Simulation summary

r2SCAN+rVV10 run on SrTiO3 in the amorphous state, reaction Ti-O + H2O → Ti-OH + H-O of one molecule with one Ti-O bond, one site chosen for a low-lying TS, bond length 1.8 Å, attacked Ti neighbors: 5 O, leaving O neighbors: 1 Ti + 3 Sr, angles to the bond: 100°, 100°, 106° (remark: a learned potential made the glass; other bonds change too) finished: zero-point vibrational energy correction for the pre-reactive complex with respect to the separated molecule and glass = 0.10 eV
LAK run on Cd4Cu7As (Pnnm, No. 58), r2SCAN cell and atomic positions, with b > a > c finished: areal ballistic conductance for transport normal to the (111) plane = 0.420 ×10¹⁵ S/m²
r2SCAN on HSE06 geometries run on alpha-quartz silica (P3221, No. 154), H_i-As_Si pair, charge +1, spin 1/2, about C1 symmetry, nucleus: O with 1 Si at 1.66 Å and 1 As at 1.71 Å, 1.71 Å from the atom with the most spin (remark: this charge is never the stable one; in a test radical the isotropic part was over 25% off the all-electron value) finished: isotropic part of the ¹⁷O hyperfine tensor = -44.6 MHz, anisotropic part b of the ¹⁷O hyperfine interaction (A∥ = a_iso + 2b) = -20.3 MHz
transition-state theory on r2SCAN+rVV10 run on amorphous TiO2 with 4.1 OH/nm², reaction O-H* + Si(nPr)(OMe)3 → O-Si(nPr)(OMe)2* + MeOH (Si(nPr)(OMe)3 = trimethoxy(propyl)silane), surface cell area 1.46 nm², p = 10 Pa (remark: this method missed its lab check on sticking probabilities; one patch of a glass that a learned potential made; the saddle covers only part of the step; the saddle may be that of another motion; with estimated vibrations) finished: Arrhenius activation energy at 250 °C, relative to the adsorbed state = 0.64 eV, log₁₀ of the Arrhenius prefactor for the surface reaction starting from the adsorbed state, in s⁻¹, at 250 °C = 10.8, base-10 logarithm of the unimolecular rate constant from the adsorbed state in s⁻¹ at 250 °C = 4.6, decadic logarithm of the reverse reaction rate constant, k in s⁻¹, at 250 °C = 12.2, log10 of the reaction probability at 250 °C = -3.4
PBEsol run on one Co atom adsorbed on Si(111) with each topmost Si atom capped by a single H (remark: the same calculation in r2SCAN+rVV10 missed its lab check on barriers; the adatom is metastable, as it's lower once it enters or rearranges the surface; it may sink or react before it hops; it lies within the top layers, so is no ordinary adatom) finished: Ea for hopping along the fast-diffusion direction = 1.100 eV
r²SCAN run on N-doped 4H-SiC (P6₃mc, 1.3×10²¹ cm⁻³, 2.78% of C sites substituted), periodic array of neutral dopants, site beside 4 Si (hexagonal), at the undoped r2SCAN lattice, site symmetry 3m (remark: not checked against measurements; another form is close in energy, and other methods may prefer it) finished: average first-shell distance around nitrogen = 1.914 Å, smallest interatomic separation between N and its nearest neighbors (NN) = 1.913 Å, longest bond length around N = 1.917 Å, magnitude of the N off-centring from the lattice site = 0.00 Å, mean nearest-neighbour distance at the substitution site in the pristine host = 1.886 Å, direction-averaged linear strain of the lattice at zero stress = -0.094 %
ωB97X-D3(BJ) run on gaseous CClBr2⁻, singlet, anion of: dibromochloromethyl radical finished: Hirshfeld atomic charge of C = -0.24 e, Hirshfeld atomic charge of Cl = -0.22 e, Hirshfeld charge q(Br) per atom = -0.27 e
B3LYP-D4/C-PCM run on transition state in the aqueous oxidation of the Ge-H bond of GeH(GeH3)2-H (a cluster model of germanium) by H2O2 with H3O⁺, 3 further explicit waters, etchant at 1 mol/L, its parts already together, one-step oxidation; at this point: Ge-O forms, H-O forms, Ge-H breaks, O-O breaks and H transfer finished: r(Ge–H_leaving) = 1.621 Å, imaginary frequency (absolute value) = 804 1/cm, internuclear distance of the nascent Ge–O bond = 3.038 Å, angle θ between the incipient bond and the bond to the leaving group (LG) = 11 deg
ωB97M-V/SMD//B3LYP-D4 run on the aqueous cleavage of the Si-Si bond of Si(SiH3)2(OH)-SiH3 (a cluster model of silicon) by HF, 3 further explicit waters, etchant at 1 mol/L, associative path (remark: this method missed its lab check) finished: gas-phase electronic component of the free-energy barrier at 25 °C = 81.5 kJ/mol, continuum solvation component of the Gibbs free energy barrier at 25 °C = -39.2 kJ/mol, zero-point correction to the Gibbs free energy barrier at 25 °C = 2.4 kJ/mol, thermal enthalpy contribution to the Gibbs free energy of activation at 25 °C = 0.8 kJ/mol, −TΔS‡ at 25 °C = 47.7 kJ/mol
transition-state theory on ωB97M(2)//PBE0-D3(BJ) run on gas-phase reaction SbEt3 + H2O → SbEt2(OH) + C2H6 (remark: not checked against measurements; the barrier from the reactants' complex may be much higher) finished: log10 of the pseudo-first-order rate constant in s⁻¹ at 100 Pa of co-reactant and 200 °C = -18.5, log10 of the pseudo-first-order rate constant in s⁻¹ at 100 Pa of co-reactant and 300 °C = -14.8, log10 of the pseudo-first-order rate constant in s⁻¹ at 100 Pa of co-reactant and 400 °C = -12.1
r2SCAN+rVV10 run on Sn-doped rutile TiO2 (1 Sn replacing Ti in 8 formula units), (110) epi layer, fully strained to RuO2, sp. gr. C2/m (remark: not checked against measurements) finished: Sn effective coordination number = 5.9, maximum displacement d_max of Sn from its ideal site = 0.00 Å, maximum displacement d_max of O from its ideal site = 0.09 Å
transition-state theory on rev-vdW-DF2//r2SCAN+rVV10 (no better than guessing on published processes) run on bare W(110) versus amorphous SiO2 with 4.1 OH per nm², initial uptake of triethylaluminium after the inhibitor aniline (100 Pa; a layer with a one-molecule gap in each cell wherever it stays), precursor at 10 Pa (remark: this method missed its lab check on sticking probabilities; first steps on ideal surfaces, not a film's selectivity; one patch of a glass that a learned potential made; the slab has a lower form; this approach missed its lab check on selectivity; uptake on W(110) may be too high) finished: log10 of the relative uptake rate on W(110) versus SiO2 at 150 °C = 0.0, log10 of the relative uptake rate on W(110) versus SiO2 at 250 °C = 0.0, log10 of the relative uptake rate on W(110) versus SiO2 at 350 °C = 0.1